Calculated properties

[r2SCAN+U+rVV10] SnCrBeF6 in P1: fluorine 2p occupation number per atom = 5.6, VBM-referenced center of mass of the occupied F 2p partial DOS = -5.94 eV
[r2SCAN+SOC] InFrO2 in I-42d: valence-band spin splitting = 8 meV, SOC-induced conduction-band spin splitting = 0.00 meV
[DFT-r2SCAN] TmWO4Cl in P-1: heat of formation = -2.9 eV atom⁻¹
[DFT-r2SCAN] Y4Ni3Ge8 in Pmm2: bare Drude plasma energy = 4.03 eV, lowest unscreened intraband plasma energy over electric-field directions = 2.16 eV, lowest plasmon frequency = 16.14 eV, solar absorptivity of the opaque material = 46 %, T_vis of a 10 nm film = 25 %, width of the hyperbolic region = 0.00 eV
[DFT-r2SCAN] Ca4SbAsO in I4mm: conduction-band density-of-states effective mass = 0.36 mₑ, conduction-band effective DOS at 300 K = 5.4e+18 per cm³, spacing of the two lowest CBs = 0.44 eV, effective mass of a hole (m*h) = 0.45 mₑ, hole DOS mass mdh = 0.99 mₑ, effective density of states at the valence band edge at 300 K = 2.5e+19 per cm³
[DFT-r2SCAN] AuHfN in R-3m: C_abs/V of a small sphere in water (400–700 nm) = 14 μm²/μm³, C_abs/V of a small sphere in water (700–1350 nm) = 2.6 μm²/μm³
[r2SCAN+rVV10] Zn2Y5Te2 in Cmcm: plasma frequency ωp = 1.87 eV, Fermi velocity vF (rms) = 2.27 ×10⁵ m/s, product of electrical resistivity ρ and carrier mean free path λ = 36.4 ×10⁻¹⁶ Ω m², smallest principal plasma frequency = 0.91 eV, largest intraband plasma frequency = 2.78 eV, figure of merit ρλ along the optimal transport axis = 18.2 ×10⁻¹⁶ Ω m²
[DFT-r2SCAN] GaZnSr in Imm2: bare Drude plasma energy = 3.38 eV, lowest unscreened intraband plasma energy over electric-field directions = 3.01 eV, lowest plasmon frequency = 11.61 eV, solar absorptivity of the opaque material = 43 %, T_vis of a 10 nm film = 21 %, width of the hyperbolic region = 0.00 eV
[DFT-r2SCAN] Cu3CaBa2F14 in C2/c: calculated smallest direct gap = 0.46 eV
[r2SCAN+rVV10] Sr2P7I in P213: heat of formation = -0.8 eV atom⁻¹
[DFT-r2SCAN] AmOS in Cmce: americium 6d occupation number per atom = 1.4, VBM-referenced center of mass of the occupied Am 6d partial DOS = -4.06 eV, americium 5f occupation number per atom = 6.3, VBM-referenced center of mass of the occupied Am 5f partial DOS = -0.73 eV, oxygen 2p occupation number per atom = 4.7, VBM-referenced center of mass of the occupied O 2p partial DOS = -3.73 eV
[r2SCAN+U] Mn6MgSr8O20 in P1: distance to the convex hull = 87 meV per atom, density = 5.00 g/cm^3